formula; space group; theory; result; experimental value
NbRh2B2; Imm2; r2SCAN; "mass density 9.40 g/cc; energy above the lowest-energy combination of other phases 20 meV atom⁻¹; cohesive energy 6.53 eV atom⁻¹; total DOS at the Fermi energy 0.37 per eV per atom"; -
barium niobium tungsten selenide BaNb2WSe6; R32; r²SCAN+rVV10; "mass density 6.45 g/cc; cohesive energy 5.24 eV atom⁻¹"; -
Th2Re3Al; P63/mmc; r2SCAN; "mass density 14.68 g/cc; energy above the lowest-energy combination of other phases -35 meV atom⁻¹; cohesive energy 6.58 eV atom⁻¹; total DOS at the Fermi energy 0.73 per eV per atom"; -
Pb2PoSe; R-3m; r²SCAN+rVV10; "mass density 9.00 g/cc; energy above the lowest-energy combination of other phases 19 meV atom⁻¹; cohesive energy 3.32 eV atom⁻¹"; -
Fe2RhGe; F-43m; PBE; "mass density 9.26 g/cc; energy above the lowest-energy combination of other phases 70 meV atom⁻¹; cohesive energy 5.02 eV atom⁻¹; total DOS at the Fermi energy 0.41 per eV per atom"; -
Ti3PtN; P4/mbm; r²SCAN+rVV10; "mass density 8.68 g/cc; energy above the lowest-energy combination of other phases 11 meV atom⁻¹; cohesive energy 6.51 eV atom⁻¹; total DOS at the Fermi energy 0.51 per eV per atom"; -
Dion–Jacobson layered perovskite RbCa2Ta3O10; -; r2SCAN; "mass density 6.27 g/cc; energy above the lowest-energy combination of other phases 38 meV atom⁻¹; cohesive energy 6.72 eV atom⁻¹"; -
magnesium mercury telluride Mg2HgTe3; P3m1; r²SCAN+rVV10; "mass density 5.17 g/cc; energy above the lowest-energy combination of other phases 9 meV atom⁻¹; cohesive energy 2.71 eV atom⁻¹"; -
palladium platinum sulfide PdPt2S6; P3m1; r²SCAN+rVV10; "mass density 6.70 g/cc; energy above the lowest-energy combination of other phases 34 meV atom⁻¹; cohesive energy 4.28 eV atom⁻¹"; -
rock salt MgSe; Fm-3m; PBEsol; mass density 4.24 g/cc; density 4.21 g/cm³ (rock salt)
intermetallic TbHgPb; P-62m; r2SCAN; "mass density 11.71 g/cc; total DOS at the Fermi energy 0.58 per eV per atom"; -
intermetallic LuCu4Ga; F-43m; r2SCAN; "mass density 9.77 g/cc; energy above the lowest-energy combination of other phases 7 meV atom⁻¹; cohesive energy 4.08 eV atom⁻¹; total DOS at the Fermi energy 0.08 per eV per atom"; -
sodium barium bismuth fluoride NaBaBiF6; P3; r2SCAN; "mass density 5.87 g/cc; energy above the lowest-energy combination of other phases 22 meV atom⁻¹; cohesive energy 4.41 eV atom⁻¹"; -
CsZnAlS3; Amm2; r2SCAN; "mass density 3.58 g/cc; energy above the lowest-energy combination of other phases 55 meV atom⁻¹; cohesive energy 3.75 eV atom⁻¹"; -
yttrium indium carbide Y7In3C2; Cmmm; r2SCAN; "mass density 5.65 g/cc; energy above the lowest-energy combination of other phases 44 meV atom⁻¹; cohesive energy 4.91 eV atom⁻¹; total DOS at the Fermi energy 0.60 per eV per atom"; -
intermetallic MgRh4Ir4; I4/mmm; PBEsol; "mass density 15.83 g/cc; total DOS at the Fermi energy 1.20 per eV per atom"; -